Computed values

According to PBE0, tetragonal BaCuF4 in P4/mbm, No. 127 has a net spin moment of 0.17 μB/atom.
At the AM05 level, KTlI2 in R3m shows a mh* (harmonic average over directions) of 1.284 m_e.
At the LDA level, ScRhCuAu in Pmmm (remark: doubtful: it includes the strain energy of another functional's geometry) shows an enthalpy of formation of -0.64 eV per atom.
At the r2SCAN level, orthorhombic CdHgZnSe3 in Pmm2, No. 25 shows an enthalpy of formation of -0.61 eV per atom.
At the HSE06 level, trigonal Ga2AlAs3 in P3m1, No. 156 (+2.4% biaxial strain in the (0001) plane) (remark: without LO-TO splitting) shows a top zone-centre optical mode of 376 cm-1.
At the PBEsol level, Mo6N in P-31m shows a stiffness matrix element C33 of 447.5 GPa, a stiffness matrix element C44 of 57.06 GPa, a Voigt-Reuss-Hill Poisson ratio ν_VRH of 0.384, a speed of sound (longitudinal, polycrystalline) of 6.136 km s⁻¹, a transverse acoustic velocity vT in polycrystalline form of 2.664 km s⁻¹ and a Debye temperature (elastic) of 371.4 K.
At the HSE06 level, trigonal Ba3HfTi2O9 in P-3m1, No. 164 shows a calculated bandgap of 3.71 eV.
At the HSE06 level, rocksalt hafnium nitride (+3.6% shear strain between [110] and [001]) shows a calculated bandgap of 0.00 eV. Experimentally, unstrained HfN (Fm-3m) has a band gap of 0 eV (a metal, no gap).
At the GFN1-xTB (tight binding) level, tetragonal Al6PAs5 in P-4m2, No. 115 (at 4 GPa) shows a volume of 20.5 Å3/atom.
At the rSCAN level, YSc2InN4 in P-42m shows an YSc3N4–YIn3N4 mixing energy (P-43m endmembers as reference) of -2.371 meV/atom.
At the HSE06 level, ZrTiSi2 in Amm2 shows a D(E) averaged from about 0.2 eV below to about 0.2 eV above EF of 0.253 states/eV per atom and a mean Fermi velocity ⟨vF⟩ of 4.510 10⁵ m/s.
According to vdW-DF2, Mg2La3Ag in P4/mmm (remark: doubtful: it includes the strain energy of another functional's geometry) has an enthalpy of formation of -0.17 eV per atom.